First-principles data

- the reaction SiH2N(CH3)2* → SiHN(CH3)2* + H* on Si-terminated tetragonal MoSi2(112): harmonic transition-state theory on rev-vdW-DF2 (remark: this method missed its lab check on barriers; the surface itself rearranges) log10 of the backward rate constant in s⁻¹ (300 °C, per site at unit coverages) 6.4